First-principles data

1. CoCuSn2(10-10) surface in P-3m1, 10.3 Å thick layer: DFT (PBEsol) near-Fermi-level density of states (DOS, window half-width ≈ 0.2 eV) 0.725 states/eV per atom